crystal	space group	functional	result
ordered Mg$_{0.5}$Cd$_{0.5}$I	P6$_{3}$/mmc, hexagonal	HSE06	calculated band gap 1.73 eV
GeSb$_{3}$	R-3m, rhombohedral	optB88-vdW	DOS within ~0.2 eV of E$_{F}$ 0.365 states/eV per atom